Computed values

crystal & symmetry & case & method & result \\
\hline
ordered Ga$_{0.6}$Al$_{0.4}$Sb & C2, No. 5 & - & DFT-r2SCAN & lattice constant a 13.75 Å; lattice constant b 6.152 Å; lattice constant c 9.722 Å \\
lisiguangite (BiPtCuS$_3$) & - & chlorine at the sulfur position (next to 1 Cu and 2 Pt), substitution level 1/24 & r²SCAN+SOC & theoretical widest gap near the Fermi level 0.366 eV; theoretical gap between filled and empty levels 0.000 eV \\